Simulation summary

When GaAl4As5 [R3m] is calculated with PET-OMat-S (machine-learned potential), the Debye temperature from elastic wave velocities is 369.1 K. We ran LDA on YGa2AlN4 [P2/m] and found that its Debye temperature from elastic wave velocities is 636.5 K.